Calculated properties

Compound & System & Functional & Remark & Product-state length of the newly formed Ru–H bond [Å] \\
\hline
β-Si3N4(0001) with 6.0 OH and 6.0 NH per nm², carrying the product of Ru(dmbd)(CO)3 → Ru(dmbd)(CO)2* + CO & reaction Ru(dmbd)(CO)2* + H2 → Ru(dmbd)(CO)(H2)* + CO, A = 1.50 nm² per cell & r²SCAN+rVV10 & the reference surface relaxed to a lower form; the slab has a lower form & 1.74 \\